Computed values

HSE06 + SOC gives electrons in ScAl2CON (space group R-3m) a Seebeck coefficient at 600 K (doping 1e+18 per cm³) of -625 μV/K, a Seebeck coefficient at 600 K (doping 1e+19 per cm³) of -427 μV/K, a Seebeck coefficient at 600 K (doping 1e+20 per cm³) of -230 μV/K and a Seebeck coefficient at 600 K (doping 1e+21 per cm³) of -69 μV/K.
r2SCAN meta-GGA gives CuBSeS (space group I2_12_12_1) an elastic constant (C44) of 79.1 GPa, an elastic constant (C55) of 71.8 GPa and an elastic constant (C66) of 82.3 GPa.
r2SCAN+rVV10 and r2SCAN gives C14H8Ag2N8 (space group P-1) a strongest infrared line of 2209 cm-1, a strongest infrared line's intensity of 5532 km/mol, a total infrared intensity of 9196 km/mol and a highest polar longitudinal frequency of 3216 cm-1.
HSE06 + SOC predicts that hole transport in ZnIr2Se4 (space group Fd-3m) has a Seebeck coefficient at 900 K (doping 1e+18 per cm³) of 791 μV/K, a Seebeck coefficient at 900 K (doping 1e+19 per cm³) of 596 μV/K, a Seebeck coefficient at 900 K (doping 1e+20 per cm³) of 398 μV/K and a Seebeck coefficient at 900 K (doping 1e+21 per cm³) of 198 μV/K.
r2SCAN+rVV10 predicts that CdIn4As4Se (space group R3m) has a mean phonon frequency (Cd) of 97 cm-1, a mean phonon frequency (In) of 122 cm-1, a mean phonon frequency (As) of 172 cm-1 and a mean phonon frequency (Se) of 144 cm-1.
HSE06 hybrid DFT predicts that RhRuF6 (space group R-3) has an electronic permittivity of 3.91, a refractive index of 1.98, a birefringence of 0.085, a reflectance below the gap of 0.108 and an electronic polarisability of 11.3 Å³ per formula unit.
HSE06 hybrid DFT gives Bi3CrO7 (space group C222_1) an electronic permittivity of 13.5, a refractive index of 3.68, a birefringence of 0.697, a reflectance below the gap of 0.328 and an electronic polarisability of 28.6 Å³ per formula unit.
r2SCAN + SOC predicts that hole transport in Ca2NI (space group P6_3/mmc) has a Seebeck coefficient at 600 K (doping 1e+18 per cm³) of 719 μV/K, a Seebeck coefficient at 600 K (doping 1e+19 per cm³) of 522 μV/K, a Seebeck coefficient at 600 K (doping 1e+20 per cm³) of 335 μV/K and a Seebeck coefficient at 600 K (doping 1e+21 per cm³) of 194 μV/K.
r2SCAN + SOC predicts that CaLa2Ta2N6 (space group I4/mmm) (remark: The undoped crystal's own electrons and holes change the coefficient by 10 μV/K or more up to 10¹⁸ per cm³ at 300 K, up to 10¹⁹ at 600 K and up to 10²⁰ at 900 K, and the second set's often at heavier doping and lower temperature too. Those values, of which some even have their sign reversed, hang on the gap, and on giving electrons and holes the same relaxation time. r2SCAN usually makes a gap too narrow. HSE06 gives these bands a gap of 0.78 eV) has a undoped Seebeck coefficient with scattering by density of states (300 K) of -480 μV/K, a undoped Seebeck coefficient with scattering by density of states (600 K) of -256 μV/K and a undoped Seebeck coefficient with scattering by density of states (900 K) of -173 μV/K.
r2SCAN meta-GGA gives MnCr2Se3S (space group Cm) (at T = 300 K) a lattice thermal conductivity of 4.2 W/(m K), an isotopically pure lattice thermal conductivity of 4.2 W/(m K), a lattice thermal conductivity in 100 nm grains of 3.1 W/(m K), a lattice thermal diffusivity of 2.2 mm²/s, an isochoric heat capacity of 1.94 MJ/(m³ K) and a heat capacity weighted anharmonic linewidth percent of frequency of 1.3.
r2SCAN and r2SCAN+rVV10 gives MgHgTe2 (space group R3m) an electronic permittivity of 8.44, an ionic permittivity of 4.84, a refractive index of 2.90, a birefringence of 0.215, a reflectance below the gap of 0.238 and an electronic polarisability of 23.2 Å³ per formula unit.
HSE06 + SOC predicts that n-type conduction in La2HfN2S2 (space group I4/mmm) has a Seebeck coefficient at 600 K (doping 1e+18 per cm³) of -552 μV/K, a Seebeck coefficient at 600 K (doping 1e+19 per cm³) of -357 μV/K, a Seebeck coefficient at 600 K (doping 1e+20 per cm³) of -174 μV/K and a Seebeck coefficient at 600 K (doping 1e+21 per cm³) of -57 μV/K.